Simulation summary

compound	space group	system	functional	remark	result
CaMoO4	I41/amd	(100) surface, ending in O over CaMoO2	DFT (r2SCAN)	-	E_surf 0.40 J m-2
(001)-oriented orthorhombic LaAsS surface	No. 62	terminated by LaS over As	DFT (r2SCAN)	-	isotropic part of the surface stress tensor (positive for tension) 0.8 N/m
SiC	-	P interstitial migration, 4H, singly negative	RPA+ on HSE06's orbitals	this method missed its lab check	barrier height for (0 0 1) in-plane migration 1.32 eV
HfB12	Fm-3m	dilute Cu solute	DFT (r2SCAN)	it replaces Hf; with a chemical potential of -3.21 eV for the replaced atom	solution energy relative to the elemental solute 1.54 eV
(100)-oriented monoclinic K4B10O19H4 surface	No. 15	terminated by H over half a layer of O, B, K, half a layer of O, O and O, from the bulk band edges	DFT (r2SCAN)	-	electron affinity (EA) -0.21 eV
(001)-oriented tetragonal ZnAg2GeTe4 surface	No. 82	terminated by half a layer of AgZn over 2 Te, from the bulk band edges	r2SCAN+rVV10	-	ionization potential 4.30 eV
monoclinic C12H16CaK2N12O16	No. 12	point defect Si_N, Wyckoff position 8j (0.1, 0.27, 0.59)	r2SCAN+rVV10 with HSE06 band edges	further charges may be stable	number of singly occupied orbitals in the +3 charge state 0.00; number of singly occupied orbitals in the +1 charge state 0.00; number of singly occupied orbitals in the 0 charge state 1; number of singly occupied orbitals in the -1 charge state 0.00
monoclinic P2S7	No. 14	point defect H_i	r2SCAN+rVV10 with HSE06 band edges	-	(1+/1−) transition level above the valence band 1.48 eV; (1+/1−) transition level below the conduction band 1.48 eV
LaV2Al20	Fd-3m	(110) surface, ending in 5 Al over 2 Al	DFT (r2SCAN)	-	vacuum work function 4.12 eV
tetragonal Al2InAg3Se6	No. 82	point defect v_Se, 8g site at (0.23, 0.26, 0.12)	r2SCAN+rVV10 with HSE06 band edges	-	(2+/0) transition level above the valence band 0.35 eV; (2+/0) transition level below the conduction band 1.45 eV; (0/1−) acceptor level above the valence band 1.66 eV; (0/1−) acceptor level below the conduction band 0.15 eV
monoclinic Pd3NiSi4	No. 11	-	DFT (r2SCAN)	-	E_f -0.48 eV per atom
(10-14)-oriented hexagonal NbNaS2 surface	No. 194	terminated by S over S and Na2Nb2, from the bulk band edges	DFT (r2SCAN)	-	ionization potential 3.58 eV
skutterudite IrP3	-	point defect C_P	hybrid DFT (HSE06)	-	(0/1−) acceptor level above the valence band 0.00 eV; (0/1−) acceptor level below the conduction band 0.72 eV
cubic Hg3MgSe4	No. 215	point defect Li_Hg	hybrid DFT (HSE06)	further charges may be stable	(1+/1−) transition level above the valence band 0.18 eV; (1+/1−) transition level below the conduction band 0.59 eV
α-quartz GeO2	No. 152	Y_Ge-Al_Ge	hybrid DFT (HSE06)	Al_Ge–Y_Ge can rearrange into a lower defect	metastable (1+/0) donor level above the valence band 0.10 eV; metastable (1+/0) donor level below the conduction band 5.37 eV
trigonal Ca2SrO3	No. 164	point defect La_Ca, at the chemical potential limit most favorable to the defect	r2SCAN with HSE06 band edges	-	E_form (E_F at midgap) -1.40 eV
A-type Y2O3	P-3m1	O vacancy, site 1a at 0 0 0	r2SCAN with HSE06 band edges	further charges may be stable	zero-phonon transition energy for hole capture by the q = 0 defect 3.77 eV; relaxation energy for hole capture in charge state 0 0.74 eV; average phonon energy for hole capture in charge state 0 53 meV; lower-bound Huang-Rhys factor for capture of a hole by the defect with charge 0 13.9; classical hole capture barrier from the configuration coordinate diagram (initial charge 0) 3.11 eV; peak photon energy emitted if hole capture by the 0 charge state is radiative 3.03 eV
cubic CdMg3Te4	No. 215	point defect Li_Mg	r2SCAN+rVV10 with HSE06 band edges	-	emission linewidth at room temperature for electron capture by the 0 charge state 0.41 eV
MgTi5O10	P21/m	(101) surface, ending in 4 O over MgTiO2	DFT (r2SCAN)	-	atom-projected moment m of the Ti atoms closest to the surface 0.60 μ_B
fergusonite NbLaO4	No. 15	point defect H_i	hybrid DFT (HSE06)	-	(1+/1−) transition level above the valence band 4.06 eV; (1+/1−) transition level below the conduction band 1.31 eV
xenotime YPO4	-	point defect Cl_O, at the chemical potential limit most favorable to the defect	r2SCAN with HSE06 band edges	-	E_form (E_F at midgap) 2.96 eV
(100)-oriented monoclinic CoSi3P3 surface	No. 4	terminated by Si over 2 P, Si and Si and, on the other side, terminated by P over 2 Si	DFT (r2SCAN)	-	avg. surface energy γ_s 1.40 J m-2; mean surface stress (f_xx + f_yy)/2 (tension positive) 0.2 N/m
(0001)-oriented trigonal IrScCaO6 surface	No. 163	terminated by half a layer of Ca over 3 O	DFT (r2SCAN)	-	atom-projected moment m of the Ir atoms closest to the surface 0.66 μ_B
rhombohedral HfS2	No. 166	point defect P_S	r2SCAN+rVV10 with HSE06 band edges	-	zero-phonon line for electron capture in charge state 0 1.08 eV; reorganisation energy λ for electron capture by a centre of charge 0 0.47 eV; average vibrational quantum for electron capture by a centre of charge 0 25 meV; lower bound on the Huang–Rhys factor S for electron capture in charge state 0 19.2; classical energy barrier to non-radiative electron capture by the defect in charge state 0 0.19 eV; peak photon energy emitted if electron capture by the 0 charge state is radiative 0.60 eV
Ca3AlP3	Pnma	(101) surface, ending in Ca (out of CaP) over P (out of CaP) and Ca	DFT (r2SCAN)	-	E_surf 0.78 J m-2
(112)-oriented kesterite ZnAg2GeS4 surface	No. 82	terminated by S over 2 S, from the bulk band edges	hybrid DFT (HSE06)	-	ionization potential 6.92 eV
rhombohedral AlZnAsSe	No. 160	point defect F_Se	hybrid DFT (HSE06)	-	(1+/1−) transition level above the valence band 1.80 eV; (1+/1−) transition level below the conduction band 0.62 eV
sulvanite-type VCu3Te4	-	point defect Cu_i	r2SCAN+rVV10 with HSE06 band edges	-	number of singly occupied orbitals in the +1 charge state 0.00; number of singly occupied orbitals in the 0 charge state 1
(10-10)-oriented hexagonal Sm3NaSiS7 surface	No. 173	terminated by S over S and Sm	DFT (r2SCAN)	-	Δz of surface S (positive away from the slab center) 0.00 Å
rhombohedral TaSe	No. 166	-	r2SCAN+rVV10	-	lattice strain on going from bulk to free-standing monolayer -0.2 %; interlayer spacing in the crystal 8.79 Å; closest atomic contact between neighboring layers 3.72 Å
tetragonal Zn5SeS4	No. 119	point defect Li_Zn, 4e site, x = 0, y = 0, z = 0.4, in the growth limit that most favours the defect	r2SCAN with HSE06 band edges	-	formation energy (charge +1, Fermi level at VBM) 1.48 eV; formation energy (charge 0, Fermi level at VBM) 1.31 eV; formation energy (charge -1, Fermi level at VBM) 1.43 eV
(10-10)-oriented hexagonal NiMoP surface	No. 189	terminated by Mo over P	DFT (r2SCAN)	-	vacuum work function 4.20 eV